Computed values

Compound & System & Functional & Remark & Result \\
\hline
reconstructed fluorinated rutile TiO₂(110) surface with terminal and bridging F, after adsorption of 5.2 HF/nm² & 1.15 nm² slab cell & r²SCAN+rVV10 & a rebuilt layer, which a real surface needn't reach; from a provisional projection; sensitive to the slab's thickness & mean ICOHP of the intact back bonds to F, O before the modification (lifted surface Ti bonded to 2 F of the added atoms) -3.02 eV; mean ICOHP of the intact back bonds to F, O after the modification (lifted surface Ti bonded to 2 F of the added atoms) -3.56 eV \\
fluorinated wurtzite ZnO(0001), with 5.6 bridging F per nm², after adsorbing 7.4 HF per nm² & 1.08 nm² cell & r²SCAN+rVV10 & a rebuilt layer, which a real surface needn't reach; from a provisional projection; the polar slab has an unscreened field & mean ICOHP of the intact back bonds to F, O before the modification (surface Zn bonded to 1 F of the added atoms) -1.75 eV; mean ICOHP of the intact back bonds to F, O after the modification (surface Zn bonded to 1 F of the added atoms) -1.84 eV \\